Computed values

compound & system & theory & remark & energy barrier [eV] & ΔE‡_rev (adsorbed products → TS) [eV] \\
\hline
OH-functionalized amorphous SiO2 (4.1 groups/nm²) & reaction O-H* + O-BH2* → (O)2BH* + H2 (later ligand exchange; following O-H* + BH3 → O-BH2* + H2; the grafted B is bonded to one O and one OH of the surface), periodic cell with a 1.45 nm² cross section & r2SCAN+rVV10 & this method missed its lab check on barriers; one patch of a glass that a learned potential made & 1.03 & 1.99 \\